Calculated properties

We ran transition-state theory on r2SCAN+rVV10 on the reaction Ru(tmm)(CO)3 → Ru(tmm)(CO)2* + CO (Ru(tmm)(CO)3 = tricarbonyl(trimethylenemethane)ruthenium) at a full inhibitor layer of CF3COOH (bound by CF3COOH + OH* → C2O2F3* + H2O; 3.4 per nm²) on amorphous SiO2 film surface with an areal OH density of 4.1/nm² (A = 1.45 nm², P = 10 Pa) (remark: not checked against measurements; an unconfirmed saddle; one patch of a glass that a learned potential made; the separated products may be too high; the slab has a lower form; with estimated vibrations) and found that its log10 of the net rate per site in s⁻¹ at 150 °C, ignoring competing reactions is -21.6, its log10 of the net rate per site in s⁻¹ at 250 °C, ignoring competing reactions is -17.8 and its log10 of the net rate per site in s⁻¹ at 350 °C, ignoring competing reactions is -15.2.